DFT results

With HSE06-D3(BJ)//r²SCAN+rVV10, we obtain for the etch step (*O)2SnF2 + H2O(g) → (*O)SnF2(OH) + *OH (H2O breaking the Sn-O back bond; once the site has reacted with 1 HF; Sn in place of the reacting Si atom; the site also has a dative bond to *OH) on α-cristobalite SiO2(101) with 4.9 single silanols per nm² (1.63 nm² cell) (remark: not checked against measurements) an E_ads of the reactant (negative if bound) of -0.99 eV and a ΔE (separated reactants → product) of -0.21 eV.

Calculations on the reaction Si2H6(g) → SiH3* + SiH3* (dissociative adsorption) at two neighbouring atoms of a step's edge (bare Si and bare Si) on 2×1-reconstructed Si(001) with unrebonded SB steps, otherwise H-terminated (slab model with a 4.73 nm² lateral cell) with rev-vdW-DF2//r²SCAN+rVV10 (remark: not checked against measurements) yield a reactant adsorption energy (negative if bound) of -0.38 eV and a reaction energy ΔE, separated reactants → product of -2.43 eV.